| Crystal | Case | Method | Remark | Cu-Cl distance in the product between the atoms that were meant to bond [Å] |
|---|---|---|---|---|
| bare (111)-oriented Cu2O substrate | etch step *Cu + *OH + HCl(g) → *Cu-Cl + H2O(g) (HCl turning OH into H2O; once the site has reacted with 1 HCl), 1.24 nm² cell | r2SCAN+rVV10 | other bonds change too; the surface is metastable, as it has a lower form | 2.79 |